Simulation summary

MACE-MPA-0+D3(BJ) (machine-learned potential) predicts that ordered GaSe0.5S0.5 (P63mc) (+0.75% biaxial strain in the (0001) plane) has an energy relative to the unstrained cell of 1.046 meV/atom and a mean in-plane stress, positive in tension of 0.927 GPa.
PBEsol predicts that ZrCrN2 (R-3m) has a formation energy of -1.25 eV per atom.